First-principles data

NaOCN [R3m, #160]
functional: DFT-HSE06
calculated Eg^dir: 6.11 eV
D_calc: 1.86 g/cm3
lab value: density = 1.937 g/cm³ (F5_1 type)

AgGeTaO5 [C2/c, #15]
functional: DFT-r2SCAN
calculated Eg^dir: 2.79 eV

K2Pb2Ge2O7 [P-3]
functional: DFT-HSE06
calculated Eg^dir: 4.38 eV

cristobalite-type BAsO4
functional: DFT-HSE06
calculated Eg^dir: 7.28 eV